DFT results

chalcopyrite ZnSnN2 (I-42d), Li on Zn's site, in equilibrium with the phases into which the crystal would decompose; r²SCAN with HSE06 band edges; formation energy (E<sub>F</sub> = E<sub>g</sub>/2): 1.98 eV